## Nb (110) [Im-3m] on top of Hf$_{2}$Ge (211) [I4/mcm]
r2SCAN+rVV10 results
work of separation: 4.09 J/m²
shortest distance across: 2.65 Å
contact potential: 0.48 eV

## 1L-WSe$_{2}$ on a MoSi$_{2}$ (110) electrode
r2SCAN+rVV10 results
unrelaxed work of separation: 0.664 J/m²
spacing: 2.902 Å
work function of the contact: 4.157 eV
change of vacuum level on adding the sheet: -0.102 eV

## ZrPtGe (100) [Pnma] on top of NaTmS$_{2}$ (10-14) [R-3m]
r2SCAN+rVV10 results
shortest distance across: 2.53 Å
interface dipole: 0.90 eV

## ZnSb (010) [Pbca] on top of BaZrN$_{2}$ (001) [P4/nmm]
r2SCAN+rVV10 results
work of separation: 0.40 J/m²
shortest distance across: 3.49 Å
interface dipole: 1.73 eV

## B impurity on a mixed (Ge,Si) site at the interface between C49-TiSi$_{2}$(010) and Si$_{0.5}$Ge$_{0.5}$(001), 1.62×10¹⁴ per cm²
hybrid DFT (HSE06) results
remark: another sort of site lies lower; an idealized interface; the same calculation in r2SCAN failed its lab check
energy relative to the main interface site (in place of Si, in the interior of Si0.5Ge0.5): 0.47 eV
energy relative to the main interface site (in place of Si, in the third atomic layer of Si0.5Ge0.5): 0.00 eV
energy relative to the main interface site (in place of Si, in the second atomic layer of Si0.5Ge0.5): 0.00 eV
energy relative to the main interface site (as an interstitial, in the interface): -0.97 eV
energy relative to the main interface site (in place of Si, in the interior of C49-TiSi2): -0.36 eV

## Pm-3m ZrRu(111) on I4/mmm WSi2(110)
r2SCAN+rVV10 results
work of separation: 4.90 J/m²
shortest distance across: 2.37 Å
contact potential: -0.25 eV

## Ir(111) on Mg-ended KMgF3(001) (cubic perovskite structure)
r2SCAN+rVV10 with HSE06 band edges results
electron barrier: 5.26 eV

## Zr$_{3}$O (0001) [R-3c] on top of WS$_{2}$ (0001) [P6$_{3}$/mmc]
r2SCAN+rVV10 results
remark: this method failed a lab check: work of separation
work of separation: 2.39 J/m²

## Sn_(Ge,Si) at the CoSi$_{2}$(001)/Si$_{0.5}$Ge$_{0.5}$(001) interface, 1.62×10¹⁴ per cm²
DFT (r2SCAN) results
remark: an idealized interface; this method failed its lab check
electron barrier: 0.40 eV
hole barrier: 0.20 eV

## LaScO$_{3}$ (100) [Pnma] on top of FeCo (110) [Pm-3m]
r2SCAN+rVV10 results
remark: an idealized interface; this method failed its lab check
inverse interface capacitance with frozen ions: -0.7 m²/F
added equivalent oxide thickness with frozen ions: -0.2 Å

## AlInN$_{2}$ (100) [Pmc2$_{1}$] [wurtzite (11-20)]/SrBi$_{2}$Ta$_{2}$O$_{9}$ (100) [Cmc2$_{1}$] interface
r2SCAN+rVV10 with HSE06 band edges results
valence offset (film less substrate): 0.95 eV
conduction offset (film less substrate): -0.27 eV

## Fm-3m CoSi2(110) on Pnma Sr2Si(100)
r2SCAN+rVV10 with HSE06 band edges results
remark: this method failed a lab check: a barrier's change between two metals on one substrate
electron barrier: 0.60 eV
hole barrier: 0.19 eV

## VGe2 on Si(001)
r2SCAN with HSE06 band edges results
electron barrier: 0.50 eV
hole barrier: 0.61 eV

## W$_{0.5}$Mo$_{0.5}$S$_{2}$/PtSeS van der Waals heterostructure
HSE06 with r2SCAN's spin-orbit shift results
theoretical lower sheet's gap: 2.111 eV
theoretical upper sheet's gap: 2.051 eV

## TiSi (001) [Pnma] on top of SnSb$_{2}$Te$_{4}$ (0001) [R-3m]
r2SCAN+rVV10 results
remark: this method failed a lab check: work of separation
work of separation: 0.86 J/m²

## ZnPtF$_{6}$ (01-12) [R-3] on top of MgTi$_{2}$O$_{5}$ (110) [Cmcm]
r2SCAN+rVV10 results
work of separation: 0.87 J/m²
shortest distance across: 2.02 Å
interface dipole: 2.36 eV

## ZnS (100) [F-43m] on top of Sr$_{2}$TiO$_{4}$ (001) [I4/mmm]
r2SCAN+rVV10 results
work of separation: 1.15 J/m²
shortest distance across: 1.92 Å
interface dipole: 2.67 eV

## Al contact to BAs (001)
DFT (r2SCAN) results
interface energy: 0.88 J/m²

## Ti$_{2}$AlN (0001) [P6$_{3}$/mmc] on top of SrAgP (0001) [P6$_{3}$/mmc]
r2SCAN+rVV10 results
remark: this method failed a lab check: work of separation
work of separation: 3.02 J/m²

## crystalline HfScN$_{2}$ on an a-ZrO$_{2}$ substrate, with 4.5 O/nm² at the interface
r2SCAN with HSE06 band edges results
remark: a learned potential made the glass; doubtful
hole barrier: 3.673 eV

## I41/amd CaCrO4(100) on Ibam Ba2ZnAs2(010)
r2SCAN+rVV10 results
work of separation: 0.87 J/m²
shortest distance across: 2.73 Å
interface dipole: 2.36 eV

## Y$_{3}$Tl on an a-ZrO$_{2}$ substrate
DFT (r2SCAN) results
remark: a learned potential made the glass
work function of the parted electrode: 3.121 eV

## Na$_{3}$AgO$_{2}$ (110) [Ibam] on top of GeTe (100) [Fm-3m]
r2SCAN+rVV10 results
work of separation: 0.84 J/m²
shortest distance across: 1.82 Å
interface dipole: -1.90 eV

## HfIr$_{3}$ (111) [Pm-3m]/Sc$_{2}$O$_{2}$S (0001) [P6$_{3}$/mmc] Schottky contact
r2SCAN+rVV10 with HSE06 band edges results
remark: this method failed a lab check: a barrier's change between two metals on one substrate
electron barrier: 1.16 eV
hole barrier: 2.08 eV

## VH$_{2}$ (111) [Fm-3m] on top of Bi$_{2}$TeO$_{6}$ (111) [Cmce]
r2SCAN+rVV10 results
shortest distance across: 1.64 Å
interface dipole: 0.62 eV

## TiAl contact to AlGaAs$_{2}$ (001)
DFT (r2SCAN) results
interface energy: 0.35 J/m²

## I4/mmm Na2HgO2(001) on Cmcm Ca3VN3(001)
r2SCAN+rVV10 results
work of separation: 1.72 J/m²
shortest distance across: 1.73 Å
interface dipole: -0.75 eV

## Ni$_{2}$Ga$_{3}$ contact to O-terminated diamond (111)
r2SCAN with HSE06 band edges results
remark: this method failed its lab check
electron barrier: 4.22 eV
hole barrier: 1.08 eV

## TiGe$_{2}$ (111) [Fddd] on top of ZrTe$_{3}$ (001) [P2$_{1}$/m]
r2SCAN+rVV10 results
work of separation: 0.58 J/m²
shortest distance across: 2.85 Å
contact potential: -0.41 eV

## AgTaO$_{3}$/KNbO$_{3}$, coherently strained to (001)-oriented AgTaO$_{3}$
a dielectric-dependent hybrid + spin-orbit coupling results
remark: this method failed a lab check: barrier for electrons
electron barrier from the first layer into the second: -0.858 eV

## Mg$_{2}$Cu contact to AlGaN$_{2}$ (0001)
DFT (r2SCAN) results
interface energy: 0.21 J/m²

## W (110) deposited on ScN (001)
r2SCAN+rVV10 results
spacing: 2.28 Å